First-principles data

1. AuRu₂Nb₂ (space group No. 127), neutral point defect Ru_Nb, 30-atom cell, from the pure elements: HSE06 (remark: doubtful: it includes the strain energy of another functional's geometry) formation energy 1.93 eV
2. Sn2Si5CGe6 (space group P1), neutral Si-on-Sn antisite (site 2 of 2), 28-atom cell, from the pure elements: MACE-MPA-0 (machine-learned potential) formation energy -0.17 eV
3. HgCd₄S₃Te₂ (space group No. 8), neutral point defect Hg_Te (next to 3 Cd and 1 Hg), 30-atom cell, from the pure elements: PET-OMat-S (machine-learned potential) formation energy 1.71 eV
4. ZnAgPd₃ (space group No. 12), neutral point defect Cᵢ, 30-atom cell, from the pure elements: LDA (remark: doubtful: it includes the strain energy of another functional's geometry) formation energy 1.36 eV
5. Au7GaSn2Sb2 (space group I4/mmm), neutral Ga-on-Sb antisite, 24-atom cell, from the pure elements: BEEF-vdW (remark: doubtful: it includes the strain energy of another functional's geometry) formation energy -0.34 eV
6. HfZrS3Te (space group P-3m1), neutral S vacancy (site 2 of 3), 36-atom cell, from the pure elements: r2SCAN (remark: doubtful: it includes the strain energy of another functional's geometry) formation energy 4.27 eV
7. VHf₄C₅ (space group No. 166), neutral vanadium-on-Hf antisite (site 2 of 2), 30-atom cell, from the pure elements: HSE06 (remark: doubtful: it includes the strain energy of another functional's geometry) formation energy 1.80 eV
8. Ti2Ir9Ni (space group P4/mmm), neutral Ni vacancy, 48-atom cell, from the pure elements: optB88-vdW (remark: doubtful: it includes the strain energy of another functional's geometry) formation energy 1.71 eV
9. NbHf₂TiC₄ (space group No. 160), neutral point defect Ti_Nb, 32-atom cell, from the pure elements: r2SCAN formation energy -0.55 eV
10. VMg₃O₄ (space group No. 221), neutral point defect v_V, 32-atom cell, from the pure elements: r2SCAN formation energy 0.34 eV
11. GaAuCr₄C₂ (space group No. 187), neutral point defect V_C, 32-atom cell, from the pure elements: GAM (remark: doubtful: it includes the strain energy of another functional's geometry) formation energy -0.33 eV
12. Sn₃Pb₄S₅Se₂ (space group No. 8), neutral point defect S_Pb (site 1 of 4), 42-atom cell, from the pure elements: r2SCAN formation energy 2.00 eV
13. VW₂Ta₅C₈ (space group No. 8), neutral point defect v_C (next to 2 Ta, 2 V and 2 W), 48-atom cell, from the pure elements: r2SCAN formation energy 0.01 eV
14. TaTiVO₆ (space group No. 102), neutral vanadium-on-Ti antisite, 36-atom cell, from the pure elements: r2SCAN formation energy 2.19 eV
15. Ga₂Cu₂Ni₂TiHf (space group No. 115), neutral point defect V_Ti, 32-atom cell, from the pure elements: PBEsol formation energy 0.40 eV
16. MnCuIn₂S₄ (space group No. 121), neutral point defect V_S, 32-atom cell, from the pure elements: PET-OMat-S (machine-learned potential) formation energy 1.09 eV
17. GaZnPd₂Sr (space group No. 119), neutral point defect V_Zn, 25-atom cell, from the pure elements: OFR2 (remark: doubtful: it includes the strain energy of another functional's geometry) formation energy 1.35 eV
18. Ni₂Y₅Te (space group No. 69), neutral point defect Oᵢ, 32-atom cell, from the pure elements: OFR2 (remark: doubtful: it includes the strain energy of another functional's geometry) formation energy -5.18 eV
19. NiCo₂W (space group No. 123), neutral point defect Co_W, 32-atom cell, from the pure elements: PBEsol formation energy 0.76 eV
20. Sc₅Sb₄Bi (space group No. 71), neutral point defect V_Sc (site 1 of 3), 30-atom cell, from the pure elements: r²SCAN+SOC (remark: doubtful: it includes the strain energy of another functional's geometry) formation energy 3.69 eV
21. ZnAu₉Mg₂ (space group No. 123), neutral point defect V_Mg, 24-atom cell, from the pure elements: HSE06 (remark: doubtful: it includes the strain energy of another functional's geometry) formation energy 1.88 eV
22. Al₆CrHf (space group No. 123), neutral point defect Cr_Hf, 32-atom cell, from the pure elements: MS-PBEl (remark: doubtful: it includes the strain energy of another functional's geometry) formation energy 1.57 eV
23. SrBa₂B₂O₆ (space group No. 12), neutral point defect Liᵢ, 33-atom cell, from the pure elements: optB88-vdW (remark: doubtful: it includes the strain energy of another functional's geometry) formation energy 1.51 eV
24. In₅CoHf (space group No. 123), neutral point defect Co_In (12-fold site), 28-atom cell, from the pure elements: r2SCAN formation energy 0.02 eV